With PBEsol ΔSCF on r2SCAN+rVV10 geometries, we obtain for an N atom (in C8H27HfN4; bonded to H, 2 C and Hf; donating an H bond to O; one of 3 alike) of reacted Hf(NMe2)4 (turned into C8H27HfN4 (with H3 from the slab, on O)) on fully oxygen-covered TiN(111), with the O adatoms extending the N sublattice and a third of them carrying H (coverage 0.62 per nm²) (remark: its lab check passed, but had no case like this; an idealized termination; other products may be lower; the hole is probably overscreened in this small cell) a core-level N 1s binding energy (from the Fermi level, calibrated to one measured line) of 400.95 eV and a core-level N 1s binding-energy shift (relative to the substrate's own line) of 3.51 eV.